## intermetallic CoPtAl2 in P21, uniaxially strained by +1.5% along [100]
DFT (LDA) results
computed band gap: 0.00 eV

## InSb-I
DFT-HSE06 results
computed smallest direct gap: 0.334 eV
experiment: band gap 0.17 eV (sphalerite, 300 K, direct)

## C3H6S in P21/c, under 3 GPa pressure
rVV10 results
remark: doubtful
electron effective mass: 3.14 electron masses

## ferruccite (BF4Na) in Cmcm
PET-MAD-S 1.6 (machine-learned potential) results
formation energy: -3.20 eV per atom
experiment: formation enthalpy -1774 kJ/mol (single crystal, 298 K)